Calculated properties

bilayer of HfSSe (Se-Hf-S from the bottom) on GaSe midway between AbbA BcA and AbbA CaB stacking, stacking sequence read from the bottom up, capital letters denote anions, lattice-matched by strain; rev-vdW-DF2 (remark: not checked against measurements); electrostatic potential step (vacuum above minus below): 4.5 mV
bilayer of GaSe-type GaInS2 (S-Ga-In-S from the bottom) on HfSe2 in AbC AbbA stacking, stacking sequence read from the bottom up, capital letters denote anions, lattice-matched by strain; optB86b-vdW (remark: not checked against measurements); electrostatic potential step (vacuum above minus below): -344.2 mV; interlayer shear mode of rigid layers: 16.6 cm-1; interlayer breathing mode of rigid layers: 27.9 cm-1
monolayer SnSSe on monolayer GaSe, Se-Sn-S from the bottom, in AbbA AcB stacking, stacking sequence read from the bottom up, capital letters denote anions, lattice-matched by strain; HSE06-D3(BJ) on r2SCAN+rVV10 geometries (remark: not checked against measurements); electrostatic potential step (vacuum above minus below): -339.3 mV
a bilayer of GaSe-type Ga2SSe (S-Ga-Ga-Se from the bottom) on ZrS2 in AbC BaaB stacking, sites lettered from the bottom, anions in capitals, strained to a common lattice; optB86b-vdW (remark: not checked against measurements); electrostatic potential step (vacuum above minus below): 233.3 mV; interlayer shear mode of rigid layers: 14.2 cm-1; interlayer breathing mode of rigid layers: 32.5 cm-1
antiparallel bilayer of GaSe-type AlSe on GaSe in AbbA AccA stacking, stacking sequence read from the bottom up, capital letters denote anions, lattice-matched by strain; HSE06-D3(BJ) on r2SCAN+rVV10 geometries (remark: not checked against measurements); electrostatic potential step (vacuum above minus below): 6.5 mV
bilayer of GaSe-type GaInS2 (S-In-Ga-S from the bottom) on GaSe midway between AbbA BccB and AbbA CaaC stacking, stacking sequence read from the bottom up, capital letters denote anions, lattice-matched by strain; rev-vdW-DF2 (remark: not checked against measurements); electrostatic potential step (vacuum above minus below): 226.5 mV
AbC BcA-stacked SnSSe/SnSe2 heterobilayer with SnSSe on top, ordered S-Sn-Se from the bottom, stacking sequence read from the bottom up, capital letters denote anions, lattice-matched by strain; rev-vdW-DF2 (remark: not checked against measurements); electrostatic potential step (vacuum above minus below): 269.8 mV; interlayer shear mode of rigid layers: 13.1 cm-1; interlayer breathing mode of rigid layers: 27.0 cm-1
bilayer of GaSe-type Ga2SeTe (Te-Ga-Ga-Se from the bottom) on ZrSe2 in AbC AbbA stacking, stacking sequence read from the bottom up, capital letters denote anions, lattice-matched by strain; HSE06-D3(BJ) on r2SCAN+rVV10 geometries (remark: not checked against measurements); electrostatic potential step (vacuum above minus below): -236.5 mV